{"compound": "Al2Si8C9O", "space_group": "P3m1, No. 156", "method": "r2SCAN+rVV10", "work of adhesion to Ag(111) (r2SCAN+rVV10) [J m⁻²]": 1.40}
{"compound": "CuSrSF", "space_group": "P4/nmm, No. 129", "method": "r2SCAN+rVV10", "work of adhesion to Ag(111) (r2SCAN+rVV10) [J m⁻²]": 0.91, "interfacial energy γ with the silver (111) surface calculated using r2SCAN+rVV10 [J m⁻²]": 1.11, "wetting ratio with the silver (111) surface calculated using r2SCAN with the rVV10 van der Waals correction": 0.39}
{"compound": "Au2La4O9", "space_group": "P-42_1c, No. 114", "system": "partner: Ag(111)", "method": "r2SCAN+rVV10", "work of adhesion to Ag(111) (r2SCAN+rVV10) [J m⁻²]": 0.91, "wetting ratio with the silver (111) surface calculated using r2SCAN with the rVV10 van der Waals correction": 0.39}
{"compound": "Mg2GeO4", "space_group": "Fd-3m", "system": "partner: Ag(111), face: (3 1 1)", "method": "r2SCAN+rVV10", "work of adhesion to Ag(111) (r2SCAN+rVV10) [J m⁻²]": 1.40, "wetting ratio with the silver (111) surface calculated using r2SCAN with the rVV10 van der Waals correction": 0.60, "interfacial energy γ with the silver (111) surface calculated using r2SCAN+rVV10 [J m⁻²]": 1.94}
{"compound": "Be2MgN2", "space_group": "P-3m1, No. 164", "system": "partner: Ag(111)", "method": "r2SCAN+rVV10", "work of adhesion to Ag(111) (r2SCAN+rVV10) [J m⁻²]": 1.09, "wetting ratio with the silver (111) surface calculated using r2SCAN with the rVV10 van der Waals correction": 0.46, "interfacial energy γ with the silver (111) surface calculated using r2SCAN+rVV10 [J m⁻²]": 1.75}
{"compound": "BeGeN2", "space_group": "I-42d", "method": "r2SCAN+rVV10", "work of adhesion to Ag(111) (r2SCAN+rVV10) [J m⁻²]": 1.45, "interfacial energy γ with the silver (111) surface calculated using r2SCAN+rVV10 [J m⁻²]": 2.29, "wetting ratio with the silver (111) surface calculated using r2SCAN with the rVV10 van der Waals correction": 0.62}